DFT results

Crystal & Symmetry & Method & DOS within ~0.2 eV of EF [states/eV per atom] \\
\hline
tetragonal LiBaN & P4_2/mmc, #131 & r2SCAN meta-GGA & 0.050 \\